{"compound": "hexagonal LiPd (10-10) grown on orthorhombic Ba2ZnAs2 (110)", "method": "r2SCAN+rVV10", "remark": "this method failed a lab check: work of separation", "W_sep [J/m²]": 1.30}
{"compound": "hexagonal tungsten carbide (10-10) grown on cubic strontium sulfide (100)", "method": "r2SCAN+rVV10", "remark": "this method failed a lab check: work of separation", "W_sep [J/m²]": 0.864}
{"compound": "rhombohedral germanium telluride (11-20) grown on rhombohedral aluminum fluoride (11-20)", "method": "r2SCAN+rVV10", "W_sep [J/m²]": 0.313, "shortest interfacial contact distance [Å]": 2.59, "interface dipole (ID) [eV]": -1.52}
{"compound": "orthorhombic Ta3S2 (010) grown on hexagonal tungsten carbide (10-11)", "method": "r2SCAN+rVV10", "W_sep [J/m²]": 1.64, "shortest interfacial contact distance [Å]": 2.41, "interfacial contact potential [eV]": 0.708}
{"compound": "cubic Ta3Al2C (100) grown on cubic calcium oxide (100)", "method": "r2SCAN+rVV10", "remark": "this method failed a lab check: work of separation", "W_sep [J/m²]": 1.47}
{"compound": "orthorhombic chrome carbide (001) grown on fluorite-type nickel disilicide (110)", "method": "r2SCAN+rVV10", "W_sep [J/m²]": 3.64, "shortest interfacial contact distance [Å]": 2.28, "interfacial contact potential [eV]": 0.0874}
{"compound": "cubic potassium chloride (110) grown on chalcopyrite magnesium germanium arsenide (100), fit 3", "method": "r2SCAN+rVV10", "W_sep [J/m²]": 0.507, "shortest interfacial contact distance [Å]": 2.42, "interface dipole (ID) [eV]": -1.11}
{"compound": "R-3m Bi(01-12) on P6/mmm YCu5(11-21)", "method": "r2SCAN+rVV10", "W_sep [J/m²]": 1.90, "shortest interfacial contact distance [Å]": 2.73, "interfacial contact potential [eV]": -0.0252}